DFT results

## HfO2 [Pca21], complex formed by N at the O position and Sr at the Hf position, charge 0, spin 1/2, on the O site with 3 Hf at a mean 2.10 Å, about C1 symmetry
r2SCAN on HSE06 geometries results
remark: the electron may be partly the host's own
total spin-up minus spin-down population of the Hf atoms: 0.00 electrons
total spin-up minus spin-down population of the N atoms: 0.73 electrons
total spin-up minus spin-down population of the O atoms: 0.26 electrons
total spin-up minus spin-down population of the Sr atoms: 0.00 electrons